Calculated properties

When trigonal Cu1 Pd2 Pt3 in P-3m1 is calculated with r2SCAN, the C44 is 44.5 GPa and the C14 is -13.2 GPa.